Within HSEsol+SOC, the (100) surface of RbMgSb (P4/nmm) (film 12.1 angstroms in thickness) is found to have an ionization potential of 3.7 eV.
The (100) surface of Ba2Y2Bi2S (I4/mmm) (film 7.7 angstroms in thickness) was studied in DFT-r2SCAN, where its density of states N(E) averaged over approximately EF ± 0.2 eV equals 0.666 states/eV per atom.
Within DFT-HSE06, the (100) surface of Ag2GaBO4 (I-4) (film 12.1 angstroms in thickness) is found to have a calculated band gap Eg of 2.2 eV.
Within BEEF-vdW, the (10-10) surface of Ti5Si (R32) (film 5.7 angstroms in thickness) is found to have a work function of 3.5 eV.
A W_{V} center in Ta6VRu (I4/mmm) (substitution level 1/4) was studied in PET-OMat-S (machine-learned potential), where its substitution energy E_sub equals -0.1 eV.
Within DFT-PBEsol, a Ga_{Si} center in WTi2C2Si (P6_3/mmc) (substitution level 1/8) is found to have a density of states N(E) averaged over approximately EF ± 0.4 eV of 0.451 states/eV per atom.
Na2LiMoO3F3 (R3) was studied in PBEsol0, where its volume equals 12 Å³/atom.
In experiments on undoped Cu2CdGeSe4 (α, stannite type, I-42m), the band gap is 1.2 eV. A Rh_{Cd} center in stannite copper cadmium germanium selenide (substitution level 1/5) was studied in DFT-HSE06 (remark: doubtful: a hybrid seldom loses a moment, so this one has probably kept a false state from its start), where its calculated largest eigenvalue gap in the neighborhood of the Fermi level equals 0.525 eV, its calculated E_LUMO − E_HOMO equals 0.000 eV, its net spin magnetisation per cell equals 0.000 μB and its highest spin magnetic moment among all atomic sites equals 0.000 μB.
Within PBEsol+DMFT, rhombohedral perovskite LaCuO3 is found to have a largest local d moment surviving at long times in the paramagnet of 0.103 μB and a largest instantaneous d-shell magnetic moment of 0.941 μB.
Ni4Cu (I4/m) was studied in HSE12s, where its calculated band gap Eg equals 0.0 eV.
Within N12, the (001) surface of HfFeGe (P4/nmm) (6.2 Å film) is found to have a CBM depth below vacuum of 2.9 eV.
Within DFT-r2SCAN, a H_{i}^{0} center in ordered InP0.25As0.75 (Pm) (calculated in a cell of 32 atoms) is found to have a maximum host-atom displacement of 0.474 Å.
A P_{Se} center in a sheet of PtTa2S4Se2 (substitution level 1/10) was studied in DFT (LDA), where its density of states N(E) averaged over approximately EF ± 0.4 eV equals 0.154 states/eV per atom.
Within mBEEF, a Pd_{Ga}^{0} center in PdGa4Al (I4/mcm) (calculated in a cell of 24 atoms) is found to have a density of states N(E) averaged over approximately EF ± 0.4 eV of 0.310 states/eV per atom.
A slab model of the (110) surface of CeAl (roughly 9 Å in thickness, outermost Ce sites occupied by La) was studied in rVV10, where its work function equals 2.9 eV.
Y5PtS4 (I4/mmm) was studied in r2SCAN+SOC (remark: doubtful: it includes the strain energy of another functional's geometry), where its ΔHf equals -2.1 eV atom⁻¹.
Within DFT-r2SCAN, Ni substituting for Cu in ScCu4In (F-43m) (1 in 16) is found to have a substitution energy E_sub of 0.0 eV.
Within DFT-PBEsol, the (010) surface of RuRhPtAl3 (Amm2) (film 6.2 angstroms in thickness) is found to have a density of states N(E) averaged over approximately EF ± 0.2 eV of 0.507 states/eV per atom.
The (100) surface of Ti2Ge (P4/nmm) (film 11.0 angstroms in thickness) was studied in DFT-HSE06, where its calculated band gap Eg equals 0.0 eV.
A slab model of the (100) surface of V2MnPd8 (thickness: approx. 13 Å, indexing: ordered cell, substitution: Ag for outermost Pd) was studied in DFT-r2SCAN, where its density of states N(E) averaged over approximately EF ± 0.2 eV equals 0.649 states/eV per atom, its spin polarization around the Fermi energy equals 38.60 % and its highest spin magnetic moment among all atomic sites equals 4.316 μB.
Within DFT-r2SCAN, SrInGeH (P3m1) is found to have a unit-cell parameter a of 4.433 Å and a lattice parameter c of 5.158 Å.
ordered PbSe0.625Te0.375 (R-3m) was studied in DFT (LDA), where its calculated largest eigenvalue gap in the neighborhood of the Fermi level equals 0.422 eV and its calculated E_LUMO − E_HOMO equals 0.422 eV.
The (110) surface of Sc4Ni5Zn (P4/mmm) (film 4.4 angstroms in thickness) was studied in DFT-r2SCAN (remark: doubtful), where its density of states N(E) averaged over approximately EF ± 0.2 eV equals 0.707 states/eV per atom.
A Ba_{U}^{0} center in Ba2CaUO6 (P2_1/c) (calculated in a cell of 40 atoms) was studied in HLE16, where its net spin magnetisation per cell equals 3.997 μB and its highest spin magnetic moment among all atomic sites equals 0.562 μB.
The (001) surface of ZrCuGe (Pnma) (film 3.7 angstroms in thickness) was studied in DFT-r2SCAN, where its density of states N(E) averaged over approximately EF ± 0.2 eV equals 0.653 states/eV per atom.
A Te_{S} center (site 1 of 3) in silver thioarsenate (Ag3AsS4) (Pmn2_1) (substitution level 1/16) was studied in DFT-PBEsol, where its substitution energy E_sub equals 0.5 eV.
Ag2AlGaSe4 (Pc) was studied in r2SCAN+SOC (remark: doubtful: it includes the strain energy of another functional's geometry), where its ΔHf equals -0.6 eV atom⁻¹.
LaIr4Ge6 (I-42m) was studied in DFT-PBEsol, where its B0 equals 164 GPa.
A slab model of the (100) surface of Pt4Ni4Ga (≈8-Å-thick layer, indices in the ordered crystal's lattice basis) was studied in DFT-HSE06 (remark: doubtful), where its work function equals 4.4 eV.
Hf3C2Si (P63/mmc) was studied in HSE12s, where its density of states N(E) averaged over approximately EF ± 0.4 eV equals 0.237 states/eV per atom, its arithmetic mean of the Voigt and Reuss shear moduli equals 141.3 GPa, its VRH-averaged elastic modulus E equals 340.9 GPa, its elastic tensor component C11 equals 371.6 GPa, its elastic tensor component C12 equals 100.1 GPa and its elastic tensor component C13 equals 109.0 GPa.
Hf2SiAsTe2 (P-4m2) was studied in MVS, where its density of states N(E) averaged over approximately EF ± 0.2 eV equals 0.208 states/eV per atom.
Within DFT-HSE06, the (101) surface of Ta2Ru3Al (P4/mmm) (film 11.8 angstroms in thickness) is found to have a density of states N(E) averaged over approximately EF ± 0.2 eV of 0.289 states/eV per atom.